Computed values

AuBr<sub>4</sub>Cl<sub>2</sub>CuRb<sub>2</sub> (I4/mmm, #139), Se<sub>Br</sub> center, 1 in every 12 substituted by PET-OMat-S (machine-learned potential) → substitutional energy 1.6 eV
Mg<sub>2</sub>O<sub>8</sub>SrV<sub>2</sub> (R3m, #160) by DFT-PBEsol (remark: doubtful) → reciprocal of the direction-averaged inverse hole effective mass 1.928 m0
Se<sub>5</sub>TaTe<sub>3</sub>W<sub>3</sub> (P3m1, #156), V<sub>Te</sub><sup>0</sup> center (site 1 of 3), 48-atom host supercell by rev-vdW-DF2 (remark: doubtful: the cells may differ in a second way, such as a distortion that only some of them made, so their differences needn't come from the stated change) → near-Fermi-level density of states (DOS, window half-width ≈ 0.4 eV) 0.313 states/eV per atom
MgCr4S8 (R-3m), Fe substituting for Cr (site 2 of 2), 1 in 8 by WC → near-Fermi-level density of states (DOS, window half-width ≈ 0.4 eV) 0.560 states/eV per atom, spin polarization near the Fermi level 45.71 %, net spin magnetic moment per cell 20.16 μB, maximum local spin moment 2.706 μB
W3ReS2Se6 (Pm, monoclinic) by HISS (remark: doubtful: the cell's symmetry or starting geometry may have kept it from a lower structure) → near-Fermi-level density of states (DOS, window half-width ≈ 0.4 eV) 0.151 states/eV per atom
Cd<sub>2</sub>PbTe<sub>3</sub> (P1, #1), V<sub>Pb</sub><sup>0</sup> center (site 2 of 2), vs. pure elements, 36 atoms/cell by SevenNet-0 (machine-learned potential) → ΔE<sub>f</sub> 1.0 eV
Ge<sub>5</sub>Si<sub>8</sub>Sn (R3m, #160), V<sub>Si</sub><sup>0</sup> center (site 8 of 8), vs. pure elements, 42 atoms/cell by DFT (r2SCAN) (remark: doubtful: a label or description may not fit the structure that was computed) → ΔE<sub>f</sub> 3.7 eV
(001)-oriented CoPt<sub>2</sub> surface (Cmcm, #63), film thickness 3.8 Å by PBEsol+SOC → near-Fermi-level density of states (DOS, window half-width ≈ 0.2 eV) 1.601 states/eV per atom, maximum local spin moment 1.993 μB, largest magnitude of the atomic orbital moment μ<sub>L</sub> 0.107 μB
AlFe<sub>14</sub>Si (P4/mmm, #123), V<sub>Fe</sub><sup>0</sup> center (site 5 of 5), vs. pure elements, 32 atoms/cell by r2SCAN+rVV10 (remark: doubtful: it includes the strain energy of another functional's geometry) → ΔE<sub>f</sub> 2.0 eV
B<sub>2</sub>Co<sub>5</sub>Ti<sub>3</sub> (P4/mbm, #127), Co<sub>B</sub><sup>0</sup> center, 40-atom host supercell by DFT (r2SCAN) → near-Fermi-level density of states (DOS, window half-width ≈ 0.4 eV) 0.501 states/eV per atom
Au<sub>4</sub>Mg<sub>3</sub>Y<sub>2</sub> (P-3m1, #164) by r2SCAN+SOC (remark: doubtful: it includes the strain energy of another functional's geometry) → ΔH<sub>f</sub> -0.7 eV/atom
Co<sub>3</sub>Nb, slab model of the (0001) surface, thickness ~14 Å, Ir replacing the outermost Co atoms by vdW-DF2 → work function Φ 5.5 eV
(100)-oriented HgPb<sub>2</sub>S<sub>3</sub> surface (C2/m, #12), film thickness 12.0 Å by HISS+SOC → E<sub>vac</sub> − E<sub>VBM</sub> 5.3 eV
Al<sub>4</sub>IrRh (P4/mmm, #123) by DFT (r2SCAN) → near-Fermi-level density of states (DOS, window half-width ≈ 0.4 eV) 0.304 states/eV per atom
As<sub>2</sub>SeSiY<sub>4</sub> (I-4m2, #119), P<sub>As</sub> center (site 2 of 2), 1 in every 8 substituted by DFT (r2SCAN) → near-Fermi-level density of states (DOS, window half-width ≈ 0.4 eV) 0.150 states/eV per atom
(100)-oriented Co<sub>6</sub>Pd surface (I4/mmm, #139), film thickness 3.8 Å by vdW-DF → work function Φ 4.1 eV
Ag<sub>2</sub>S<sub>4</sub>SiZn (Pmn2<sub>1</sub>, #31), Ge<sub>Si</sub> center, 1 in every 4 substituted by DFT (r2SCAN) → lattice parameter along the a axis 7.353 Å, length of lattice vector b 7.056 Å, c lattice constant 6.459 Å, average distance from the dopant site to its 4 nearest neighbors 2.230 Å, per-atom volume change ΔV/V<sub>0</sub> 0.812 %
Ga<sub>3</sub>In<sub>3</sub>Se<sub>4</sub>Te<sub>2</sub> (Cm, #8) by HSE06@PBE → calculated bandgap energy 1.1 eV
Sr2Au2Ge3 (Cmcm) by r2SCAN-L (remark: doubtful: it includes the strain energy of another functional's geometry) → ΔH<sub>f</sub> -0.5 eV/atom
(101)-oriented CuOSSc surface (P4/nmm, #129), film thickness 13.2 Å by DFT-PBEsol → electron affinity 3.3 eV
(001)-oriented O<sub>3</sub>SiV surface (C2/c, #15), film thickness 7.4 Å by hybrid DFT (HSE06) (remark: not the ground state) → electron affinity 4.2 eV
(11-20)-oriented CdMgSTe surface (R3m, #160), film thickness 10.8 Å by HISS+SOC → calculated lowest direct band-gap energy E<sub>dir</sub> 2.420 eV
Bi3Te4 (R-3m) by r2SCAN+D4+SOC (remark: doubtful) → near-Fermi-level density of states (DOS, window half-width ≈ 0.2 eV) 0.414 states/eV per atom
Ba<sub>2</sub>Sr<sub>2</sub>Zn (Fmmm, #69) by DFT-PBEsol → average volume per atom 45 Å³ per atom